DFT results

reaction CH<sub>3</sub>C(CH<sub>2</sub>)CHC(CH<sub>2</sub>)CH<sub>2</sub>* + O* → CH<sub>3</sub>C(CH)CHC(CH<sub>2</sub>)CH<sub>2</sub>* + OH* on the Ru(10-15) surface by optB88-vdW//rev-vdW-DF2 (remark: the same calculation in rev-vdW-DF2 missed its lab check) -> activation barrier from the separately adsorbed reactants 2.17 eV
reaction NH<sub>2</sub>* + O* → NH* + OH* on the Mo(111) surface by rev-vdW-DF2 (remark: this method missed its lab check) -> activation barrier from the separately adsorbed reactants 0.78 eV